Compound & Case & Functional & Remark & E$_{TS}$ − E$_{IS}$ without zero-point energy [eV] \\
\hline
migration of the H atom from a deeper site toward the Al-terminated (100) surface of RuAl & initial state: most stable site 2.15–4.3 Å deep, final state: most stable subsurface site down to 2.15 Å, moving atom: the most weakly adsorbed of 7 H per cell (9.8 nm⁻²), others remain adsorbed & r2SCAN+rVV10 on rescaled rev-vdW-DF2 geometries & not checked against measurements; not the effective barrier, as the route passes a lower minimum that would trap the atom & 0.32 \\
migration of the F atom from a deeper site toward the Al-terminated (100) surface of NiAl & 7 F* per cell, areal density 10.6 nm⁻², weakest-binding F emerging from its minimum-energy site ≤ 2.15 Å deep to its minimum-energy surface site, other F* staying adsorbed & rev-vdW-DF2 & not checked against measurements; the saddle leads to a state with a displaced host atom; not the effective barrier, as the route passes a lower minimum that would trap the atom & 0.08 \\
out-diffusion of F toward the Al-terminated γ-TiAl(110) surface & indices of the four-atom cell, the most weakly bound atom of an adsorbed layer of 10.2 F atoms/nm² (7 per cell), with the others left on the surface, from its most stable site 2.15 to 5 Å deep to that up to 2.15 Å deep & r2SCAN+rVV10 on rescaled rev-vdW-DF2 geometries & not checked against measurements; the slab may have a lower magnetic state; a whole plane shifted sideways, so it may depend on the slab's size; not the effective barrier, as the route passes a lower minimum that would trap the atom & 0.42 \\
outward diffusion of F at the Si/Ti-terminated C54-TiSi2(131) surface & axes a < b < c, the most weakly bound atom of an adsorbed layer of 9.5 F atoms/nm² (7 per cell), with the others left on the surface, from its most stable site 2.15 to 4.3 Å deep to that up to 2.15 Å deep & rev-vdW-DF2 & not checked against measurements; metastable, as a structure with a displaced host atom lies lower; the saddle leads to a state with a displaced host atom; not the effective barrier, as the route passes a lower minimum that would trap the atom & 0.93 \\
O diffusion toward the bulk at the N-terminated (10-11) face of ε-phase TaN & 1.2 O atoms/nm², from the lowest-energy site within 2.15 Å below the surface to the lowest-energy site at a depth of 2.15–4.3 Å & r2SCAN+rVV10 on rescaled rev-vdW-DF2 geometries & not checked against measurements; metastable, as a structure with a displaced host atom lies lower; a lower minimum on the outer side makes the barrier from there higher; the saddle leads to a state with a displaced host atom; not the effective barrier, as the route passes a lower minimum that would trap the atom & 1.40 \\
outward diffusion of oxygen at the Mo/Si-terminated tetragonal MoSi$_2$(110) surface & 5 O* per cell, areal density 9.3 nm⁻², weakest-binding O emerging from its minimum-energy site ≤ 2.15 Å deep to its minimum-energy surface site, other O* staying adsorbed & r2SCAN+rVV10 on rescaled rev-vdW-DF2 geometries & not checked against measurements; metastable, as a structure with a displaced host atom lies lower; a whole plane shifted sideways, so it may depend on the slab's size; the highest saddle may be that of a move along the surface; the saddle leads to a state with a displaced host atom; the saddle leads to a state with another adatom moved; not the effective barrier, as the route passes a lower minimum that would trap the atom & 0.35 \\
near-surface diffusion of F away from the bulk in Ni/Si-terminated NiSi(010) & cell axes with b < a < c, 1.7 F/nm², from the most stable site within the top 2.15 Å out to the most stable site on the surface & BEEF-vdW on rescaled rev-vdW-DF2 geometries & not checked against measurements; metastable, as a structure with a displaced host atom lies lower; the saddle leads to a state with a displaced host atom; not the effective barrier, as the route passes a lower minimum that would trap the atom & -0.02 \\
migration of the O atom from a deeper site toward the Si-terminated (10-12) surface of NbSi$_2$ & initial state: most stable site 2.15–4.3 Å deep, final state: most stable subsurface site down to 2.15 Å, moving atom: the most weakly adsorbed of 10 O per cell (9.8 nm⁻²), others remain adsorbed & BEEF-vdW on rescaled rev-vdW-DF2 geometries & not checked against measurements; the layer reconstructs the surface, and other reconstructions may be lower; not the effective barrier, as the route passes a lower minimum that would trap the atom & 0.81 \\
O migration at Ir(100) (toward the bulk) & 1.7 O atoms/nm², from the lowest-energy site within 2.15 Å below the surface to the lowest-energy site at a depth of 2.15–4.3 Å & rev-vdW-DF2 & not checked against measurements; the real surface reconstructs, unlike this one; the saddle leads to a state with a displaced host atom; not the effective barrier, as the route passes a lower minimum that would trap the atom & 1.91 \\
migration of the F atom from a deeper site toward the Si-terminated (111) surface of NiSi$_2$ & 5 F* per cell, areal density 9.8 nm⁻², weakest-binding F emerging from its minimum-energy site ≤ 2.58 Å deep to its minimum-energy surface site, other F* staying adsorbed & r2SCAN+rVV10 on rescaled rev-vdW-DF2 geometries & not checked against measurements; the saddle leads to a state with another adatom moved; not the effective barrier, as the route passes a lower minimum that would trap the atom & -0.02 \\
inward diffusion of O at the Ru/Si-terminated CsCl-type RuSi(110) surface & the most weakly bound atom of an adsorbed layer of 9.6 O atoms/nm² (7 per cell), with the others left on the surface, from its most stable site on the surface to that up to 2.15 Å deep & RPBE on rescaled rev-vdW-DF2 geometries & not checked against measurements; the layer reconstructs the surface, and other reconstructions may be lower; metastable, as a structure with another adatom moved lies lower; a whole plane shifted sideways, so it may depend on the slab's size; the saddle leads to a state with another adatom moved; not the effective barrier, as the route passes a lower minimum that would trap the atom & 1.00 \\
migration of the P atom from a deeper site toward the Al-terminated (110) surface of Al$_3$Ti & 1.4 P atoms/nm², from the lowest-energy site at a depth of 2.15–5 Å to the lowest-energy site within 2.15 Å below the surface & r2SCAN+rVV10 on rescaled rev-vdW-DF2 geometries & not checked against measurements; metastable, as a structure with a displaced host atom lies over 1 eV lower; the saddle leads to a state with a displaced host atom; not the effective barrier, as the route passes a lower minimum that would trap the atom & 0.47 \\
subsurface F migration toward the (0001) surface of Ru & the most weakly bound atom of an adsorbed layer of 5.2 F atoms/nm² (3 per cell), with the others left on the surface, from its most stable site 2.15 to 4.3 Å deep to that on the surface & RPBE on rescaled rev-vdW-DF2 geometries & not checked against measurements; metastable, as a structure with a displaced host atom lies lower; the saddle leads to a state with a displaced host atom; the saddle leads to a state with another adatom moved; not the effective barrier, as the route passes a lower minimum that would trap the atom & 1.27 \\
inward diffusion of P at the Si/Ti-terminated TiSi(210) surface & axes b < c < a, 1.0 P atoms/nm², from its most stable site up to 2.15 Å deep to that 2.15 to 4.3 Å deep & r2SCAN+rVV10 on rescaled rev-vdW-DF2 geometries & not checked against measurements; metastable, as a structure with a displaced host atom lies over 1 eV lower; the saddle leads to a state with a displaced host atom; not the effective barrier, as the route passes a lower minimum that would trap the atom & 1.33 \\
H in-diffusion at Si-terminated Mo$_3$Si(110) & 1.5 H atoms/nm², from the lowest-energy site within 2.15 Å below the surface to the lowest-energy site at a depth of 2.15–4.3 Å & BEEF-vdW on rescaled rev-vdW-DF2 geometries & not checked against measurements; not the effective barrier, as the route passes a lower minimum that would trap the atom & 0.61 \\
migration of the Cl atom from a deeper site toward the Si-terminated (011) surface of IrSi & cell axes with b < a < c, 1.3 Cl/nm², from the most stable site within the top 2.15 Å out to the most stable site on the surface & rev-vdW-DF2 & not checked against measurements; a host atom moved far off its site; metastable, as a structure with a displaced host atom lies over 1 eV lower; a whole plane shifted sideways, so it may depend on the slab's size; a lower minimum on the inner side makes the barrier from there higher; the saddle leads to a state with a displaced host atom; not the effective barrier, as the route passes a lower minimum that would trap the atom & 0.41 \\
outward diffusion of O at the W(110) surface & the most weakly bound atom of an adsorbed layer of 5.3 O atoms/nm² (3 per cell), with the others left on the surface, from its most stable site up to 2.15 Å deep to that on the surface & rev-vdW-DF2 & not checked against measurements; metastable, as a structure with another adatom moved lies lower; the saddle leads to a state with another adatom moved; not the effective barrier, as the route passes a lower minimum that would trap the atom & 0.03 \\
outward diffusion of C at the Si-terminated tetragonal WSi2(112) surface & 1.2 C atoms/nm², from its most stable site 2.15 to 4.3 Å deep to that up to 2.15 Å deep & RPBE on rescaled rev-vdW-DF2 geometries & not checked against measurements; a host atom moved far off its site; the saddle leads to a state with a displaced host atom; not the effective barrier, as the route passes a lower minimum that would trap the atom & 0.39 \\